Calculated properties

| Crystal | Functional | Formation energy [eV/atom] |
|---|---|---|
| double perovskite Ba2CaMoO6 | r2SCAN meta-GGA | -2.96 |